Within rev-vdW-DF2, Sc2Ge2Te5 (space group P-3m1) (-1.2% biaxial strain in the (0001) plane) is found to have a perpendicular strain ε_⊥ along the (0001) normal of 0.843 %.

ordered Mg0.5Zn0.5O (space group P3m1) (+3% biaxial strain in the (0001) plane) was studied in rigid-ion Morse (force field) (remark: doubtful: it relaxed to a cell whose proportions differ from the given one's by over 8%), where its E(ε) − E(0) equals -4.823 meV atom⁻¹ and its mean in-plane stress (negative in compression) equals -11.07 GPa.

Within PBEsol, TiNb (space group P3m1) is found to have an enthalpy of formation of 0.16 eV/atom.

AlCl3 (space group C2/m) was studied in PBEsol+D3, where its calculated band gap equals 4.79 eV.

Within PBE+D3(BJ), 1T-TaSe2 (at 2 GPa) is found to have a near-Fermi-level density of states (DOS, window half-width ≈ 0.2 eV) of 0.463 states/eV per atom and an average electron speed at the Fermi level of 6.009 10⁵ m/s.

CaFeO2 (space group P4/mmm) was studied in PBE, where its magnetization M equals 0.79 μ_B/atom.

ordered Ga0.75Al0.25N (space group P-43m) was studied in PBEsol (remark: without LO-TO splitting), where its highest optical phonon frequency at Γ equals 693 cm⁻¹.

Within PBE, HfVO4 (space group P21) (+3% biaxial strain in the (010) plane) is found to have a near-Fermi-level density of states (DOS, window half-width ≈ 0.4 eV) of 0.354 states/eV per atom, a spin polarization around the Fermi energy of 97.60 %, a maximum spin magnetic moment on a single atom of 0.762 Bohr magnetons and a mean in-plane stress (negative in compression) of 6.691 GPa.

Within MACE-MPA-0 (machine-learned potential), Hf2CrN3 (space group C2/c) is found to have a modulus of rigidity (Hill average) of 97.10 GPa, a VRH-averaged elastic modulus E of 252.5 GPa, a ν_H of 0.300, an isotropic aggregate V_P of 5.413 km s⁻¹, a polycrystalline transverse sound velocity of 2.892 km s⁻¹ and a Debye temperature Θ_D from the average sound velocity of 435.8 K.

PbSiCSn (space group R3m) was studied in r2SCAN+rVV10, where its volume equals 19.9 Å^3/atom.

Within PET-MAD-S 1.6 (machine-learned potential), PbCdSe2 (space group R3m) (at 1 GPa) is found to have a volume of 32.8 Å^3/atom.

BaVO3 (space group Pm-3m) was studied in PBE, where its magnetization M equals 0.07 μ_B/atom.